Simulation summary

At the HSE06 on r2SCAN geometries level, an O atom (bonded to 1 In, 1 Ga and 1 Zn; 3.19 Å from the defect) at interstitial H (charge -1; as a hydroxyl; nearest metals Zn at 2.5 Å, Ga at 2.6 Å, Zn at 2.6 Å, Ga at 2.8 Å and In at 2.8 Å) in a-InGaZnO4 cooled at a rate of 270 × 10¹² K/s (remark: such values missed their lab check; a learned potential made the glass; it may ionize in a larger cell; metals trap two of the electrons, and in HSE06 such forms are almost never as stable as charge +1) shows a quadrupole coupling C_Q of ¹⁷O of 4.86 MHz.